DFT results

[r2SCAN+rVV10] interface between CuAu(101) and rhenium trioxide-structured rhenium trioxide (110): interfacial spacing d = 1.97 Å
[r2SCAN+rVV10] silicon carbide (110) [F-43m] covered by ruthenium aluminide (110) [Pm-3m] (remark: this method failed a lab check: work of separation): W_sep = 4.12 J m⁻²
[r2SCAN+rVV10] praseodymium hexaboride (111) [Pm-3m] covered by yttrium disilicide (10-11) [P6/mmm]: W_sep = 1.33 J m⁻², closest atomic contact across the interface = 2.00 Å, ΔΦ (film relative to the substrate) = 0.13 eV
[r2SCAN+rVV10 with HSE06 band edges] palladium silicide (11-21) [P-62m]/gallium oxide (01-12) [R-3c] (remark: this method failed a lab check: a barrier's change between two metals on one substrate): Φ_Bn = 1.05 eV, Φ_Bp = 3.59 eV